DFT results

Compound	Case	Method	Remark	Mean initial-state 1s binding energy of the 6 Ga atoms bound to 4 O minus that of all Ga atoms [eV]
amorphous In-Ga-Zn oxide (In:Ga:Zn = 5:1:6)	6 Ga atoms, defect-free, quenched sample 7	r²SCAN	not checked against measurements; a learned potential made the glass	0.00